Within r2SCAN + T-matrix and Boltzmann transport, W replacing Al (W_Al) in zinc-blende AlP (space group F-43m, cubic) (defect charge +1, spin moment 2 μ_B, concentration 1·10²⁰ cm⁻³, neglecting scattering by free electrons and holes) (remark: this method missed its lab check on dopants that give free carriers; the defect's scattering is probably a little low; leaves out scattering by the defect's spin or reorientation) is found to have a reduction of the lattice thermal conductivity at 300 K of 65 % and an added thermal resistivity at 300 K of 18 m K/kW.

the gas-phase DEA reaction CrO2F2 + e⁻ → CrO2F⁻ + F was studied in CCSD(T)//ωB97X-D3(BJ) (remark: not checked against measurements; some of this molecule's thresholds have a large triples correction), where its thermochemical threshold energy at 0 K equals 1.62 eV.

Within a collision-limit estimate on r2SCAN-D4//PBE0-D3(BJ), the gas-phase reaction Pt(CO)3(PF3) → Pt(CO)3 + PF3 (remark: not checked against measurements) is found to have a log10 of an upper bound on the high-pressure rate constant in s⁻¹ (200 °C) of 9.3, a log10 of an upper bound on the high-pressure rate constant in s⁻¹ (300 °C) of 10.9 and a log10 of an upper bound on the high-pressure rate constant in s⁻¹ (400 °C) of 12.1.

An Al vacancy defect (v_Al) in AlOs (space group Pm-3m, cubic) was studied in RPBE (remark: the same calculation in r2SCAN missed its lab check on diffusion in compounds; its lowest form is Os vacancy plus Os on Al's site; uses lower magnetic states in which it wasn't relaxed), where its effective formation energy (stoichiometric crystal at 300 °C) equals 1.94 eV.